Simulation summary

Within r2SCAN, the Σ5 (001) twist grain boundary in diamond-cubic Ge is found to have a shortest Ge-Ge distance of 2.43 Å.